First-principles data

Calculations on Cs2TlBiSe3 (No. 2) with r²SCAN+rVV10, from the elastic constants yield a longitudinal elastic wave velocity of the polycrystalline aggregate of 1.83 km s⁻¹, a transverse elastic wave velocity vt of the polycrystalline material of 0.94 km s⁻¹ and a θD from the elastic constants Cij of 91 K.
Calculations on Zr6GeTa2O18 (No. 15) with r²SCAN, from the elastic constants yield a longitudinal elastic wave velocity of the polycrystalline aggregate of 6.49 km s⁻¹, a transverse elastic wave velocity vt of the polycrystalline material of 3.48 km s⁻¹ and a θD from the elastic constants Cij of 501 K.
Calculations on Nb6AgBi (No. 63) with r²SCAN, from the elastic constants yield a longitudinal elastic wave velocity of the polycrystalline aggregate of 4.01 km s⁻¹, a transverse elastic wave velocity vt of the polycrystalline material of 1.67 km s⁻¹ and a θD from the elastic constants Cij of 195 K.
Calculations on Y2AlSi (No. 11) with r²SCAN, from the elastic constants yield a longitudinal elastic wave velocity of the polycrystalline aggregate of 6.12 km s⁻¹, a transverse elastic wave velocity vt of the polycrystalline material of 3.72 km s⁻¹ and a θD from the elastic constants Cij of 424 K.
Calculations on V2RuPd (P4/nmm) with r²SCAN, from the elastic constants yield a longitudinal elastic wave velocity of the polycrystalline aggregate of 5.79 km s⁻¹, a transverse elastic wave velocity vt of the polycrystalline material of 2.93 km s⁻¹ and a θD from the elastic constants Cij of 404 K.
With r²SCAN+rVV10, from the elastic constants, we obtain for TlCu2SiSe4 (No. 121) a longitudinal elastic wave velocity of the polycrystalline aggregate of 3.29 km s⁻¹, a transverse elastic wave velocity vt of the polycrystalline material of 1.48 km s⁻¹ and a θD from the elastic constants Cij of 174 K.
Calculations on Y6Zr3N8F2 (No. 166) with r²SCAN+rVV10, from the elastic constants yield a longitudinal elastic wave velocity of the polycrystalline aggregate of 6.71 km s⁻¹, a transverse elastic wave velocity vt of the polycrystalline material of 4.06 km s⁻¹ and a θD from the elastic constants Cij of 554 K.